DFT results

Crystal, Symmetry, Case, Functional, Remark, Result
β-gallia, -, "substitutional sulfur impurity at the oxygen site, on the O site with 3 Ga neighbours at a mean 1.91 Å, net spin 1 μB at charge +3 and 0 μB at charge +2", DD-r2SCAN, one charge is never the lowest (negative U), transition level above valence band (+3/+2) 1.21 eV; transition level below conduction band (+3/+2) 4.33 eV
ordered Mg0.5Zn0.5Se, P-4m2, "silver interstitial defect, an ordered alloy", HSE06 + a hydrogenic model with r2SCAN's band mass, a lower state may be missing; not converged with the cell's size; less sure for a partly filled d or f shell; the host's gap may be too narrow; this method missed its lab check, transition level above valence band (+1/0) 2.90 eV; transition level below conduction band (+1/0) 0.04 eV
tetragonal rutile tin(IV) oxide, -, "substitutional calcium impurity at the tin site, net spin 1 μB at charge -1 and 0 μB at charge -2", HISS, this method missed its lab check, transition level above valence band (-1/-2) 1.82 eV; transition level below conduction band (-1/-2) 2.23 eV
cubic SrTiO3, Pm-3m, "vanadium (V, which isn't a vacancy) on Ti's site", r2SCAN with HSE06 band edges, less sure for a partly filled d or f shell; a charge may not be stable; the host's gap is unsure; this method missed its lab check, transition level above valence band (0/-1) 2.67 eV; transition level below conduction band (0/-1) 0.67 eV; transition level above valence band (-1/-2) 2.87 eV; transition level below conduction band (-1/-2) 0.46 eV
ordered Hf0.5Zr0.5O2, Pc, "carbon–hydrogen defect pair (C_O–H_i), on the O site with 1 Hf + 2 Zr neighbours at a mean 2.11 Å, net spin 0 μB at charge +1 and 1 μB at charge 0", DD-r2SCAN, one charge is never the lowest (negative U), transition level above valence band (+1/0) 3.47 eV; transition level below conduction band (+1/0) 2.86 eV
zincblende indium monophosphide, -, "phosphorus–silicon defect pair (P_In–Si_In), in its lowest form at each charge", DD-r2SCAN, the pair may not be bound, transition level above valence band (+3/+2) 0.26 eV; pressure coefficient of the transition level's height above the valence band (+3/+2) 5 meV/GPa; pressure coefficient of the transition level's depth below the conduction band (+3/+2) 82 meV/GPa
4H-carborundum, P6_3mc, "vacancy–fluorine defect pair (V_Si–F_i), on the hexagonal site of Si, net spin 0 μB at charge +1 and 1 μB at charge 0", HSE06, the same atoms are lower as another defect; the spin is unsure, transition level above valence band (+1/0) 0.28 eV; transition level below conduction band (+1/0) 2.86 eV
ordered In0.25Al0.75As, P-43m, "palladium interstitial defect, an ordered alloy", HSE06, a lower state may be missing; less sure for a partly filled d or f shell; a charge may not be stable; this method missed its lab check, transition level above valence band (+1/0) 0.08 eV; transition level below conduction band (+1/0) 2.07 eV
ordered Mg0.5Zn0.5O, Pmc2_1, "substitutional lithium impurity at the zinc site, an ordered alloy", r2SCAN with HSE06 band edges + a polaron self-interaction correction, the host's gap may be too narrow; this method missed its lab check, transition level above valence band (0/-1) 1.17 eV; transition level below conduction band (0/-1) 2.70 eV
α-aluminium oxide, R-3c, "copper interstitial defect, net spin 0 μB at charge +1 and 1 μB at charge 0", r2SCAN, one charge is never the lowest (negative U); this method missed its lab check, transition level above valence band (+1/0) 6.81 eV; transition level below conduction band (+1/0) 0.34 eV
monoclinic zirconium oxide, P2_1/c, "substitutional iridium impurity at the zirconium site, net spin 2 μB at charge +1 and 1 μB at charge 0", HSE06, the spin is unsure, transition level above valence band (+1/0) 1.75 eV; transition level below conduction band (+1/0) 3.54 eV
2H-molybdenum(IV) telluride, -, tantalum interstitial defect, HSE06, "a lower state may be missing; not converged with the cell's size; spin-orbit coupling matters here, and is left out; less sure for a partly filled d or f shell; this method missed its lab check", transition level above valence band (+1/0) 0.26 eV; transition level below conduction band (+1/0) 0.95 eV; transition level above valence band (0/-1) 0.69 eV; transition level below conduction band (0/-1) 0.51 eV
low quartz (silicon(IV) oxide), -, "vacancy–vacancy defect pair (V_O–V_O), net spin 0 μB at charge +2 and 1 μB at charge +1", HISS, one charge is never the lowest (negative U); an unsure charge correction; this method missed its lab check, transition level above valence band (+2/+1) 4.29 eV; transition level below conduction band (+2/+1) 4.69 eV
S on As's site in free-standing monolayer arsenene (buckled honeycomb), -, -, rev-vdW-DF2, such values missed their lab check, transition level above valence band (+1/0) 0.53 eV; transition level below conduction band (+1/0) 1.03 eV; transition level relative to the vacuum level (+1/0) -4.96 eV; transition level above valence band (0/-1) 1.36 eV; transition level below conduction band (0/-1) 0.20 eV; transition level relative to the vacuum level (0/-1) -4.13 eV
OH on S's site in free-standing monolayer SnS (puckered), -, -, r2SCAN+rVV10 + SOC, such values missed their lab check, transition level above valence band (+1/-1) 1.19 eV; transition level below conduction band (+1/-1) 0.60 eV; transition level relative to the vacuum level (+1/-1) -3.77 eV
hafnium dioxide, Pca2_1, "nitrogen–scandium defect pair (N_O–Sc_Hf), in its lowest form at each charge", HSE06, not checked against measurements, transition level above valence band (+3/+2) 1.51 eV; pressure coefficient of the transition level's height above the valence band (+3/+2) -23 meV/GPa; pressure coefficient of the transition level's depth below the conduction band (+3/+2) 32 meV/GPa